Computed values

According to DFT-r2SCAN, a La dopant on a Th site (La_Th) in thorium monosilicide (ThSi) (#62) (1 out of 16) has a lattice constant a of 8.013 Å, a lattice constant b of 4.118 Å, a lattice constant c of 5.931 Å, a mean distance from the doped site to its 7 nearest neighbours of 3.153 Å and a change in volume per atom of 0.291 %.